First-principles data

| formula | system | method | remark | initial-state Zn 1s core-level binding energy shift relative to the Zn average in the defect-free film [eV] | Zn 1s BE shift (initial state only, same atom, defective minus pristine) [eV] |
|---|---|---|---|---|---|
| amorphous InGaZnO4 of low density (5.24 g/cm³) | Zn atom (bonded to 4 O; 2.59 Å from the defect) at interstitial H (charge +1; as a hydroxyl; nearest metals In at 2.6 Å, Zn at 2.6 Å, Ga at 2.7 Å, In at 2.8 Å and Zn at 2.8 Å) | r²SCAN | not checked against measurements; a learned potential made the glass; without the cell's charged background, about 0.2 eV higher per unit of positive charge; with the core hole its sign may differ | -0.04 | -0.13 |
| amorphous Ga-Zn-O with Ga:Zn = 1:5 | Zn atom (bonded to 4 O; 3.91 Å from the defect) at interstitial H (charge -1; as H on metal; nearest metals Zn at 1.6 Å, Zn at 1.8 Å, Zn at 2.6 Å, Ga at 2.9 Å and Zn at 3.2 Å) | r²SCAN | not checked against measurements; a learned potential made the glass; usually not the lowest form at this charge; without the cell's charged background, about 0.2 eV higher per unit of positive charge; with the core hole its sign may differ | -0.17 | -0.19 |